With r2SCAN+rVV10 with HSE06 band edges, we obtain for 1L-CdCl₂/1L-MoSi₂N₄ a conduction band discontinuity ΔE_c (positive if higher in CdCl₂) of -0.00562 eV.